Within MACE-MPA-0 (machine-learned potential), InAl2P3 (I-4m2) is found to have a minimum optical phonon frequency ω_min at the Γ point (imaginary modes negative) of 90.74 cm⁻¹.
InSe (C2/m) was studied in HSE06+D3, where its average volume per atom equals 28 Å³/atom.
CoRh (Amm2) was studied in HSE, where its DOS within ~0.2 eV of EF equals 0.390 states/eV per atom, its spin polarisation in the vicinity of the Fermi level equals -45.08 % and its maximum atom-resolved spin moment equals 2.412 μ_B.
Within GGA-PBEsol, Mg2Zn2STe3 (Pmm2) (uniaxial strain ε = +1% along [100]) is found to have an energy relative to the unstrained structure of 0.441 meV/atom and a uniaxial stress (tension positive) of 0.505 GPa.
IrGa2 (Immm) (at the lattice parameters of IrAl2) was studied in r²SCAN+SOC, where its DOS within ~0.2 eV of EF equals 0.179 states/eV per atom and its mean Fermi velocity ⟨vF⟩ equals 8.178 10⁵ m/s.
La5YAu4Li2 (I4mm) was studied in GGA-PBEsol (remark: without LO-TO splitting), where its highest-frequency Γ mode without LO–TO splitting equals 292 cm⁻¹.
Within GGA-PBEsol, TaCu2Al (P4mm) is found to have a B0 of 166 GPa.
Measurements on BaTa2O6 (tetragonal, P4/mbm) find a band gap of 3.8 eV. BaTa2O6 (Pbam) was studied in HISS, where its calculated smallest direct gap equals 5.905 eV, its directionally averaged hole effective mass (harmonic mean) equals 1.647 m0, its G_VRH equals 76.59 GPa, its Hill Young's modulus EH equals 195.2 GPa, its ν (Hill average) equals 0.274 and its polycrystalline longitudinal sound velocity equals 5.543 km s⁻¹.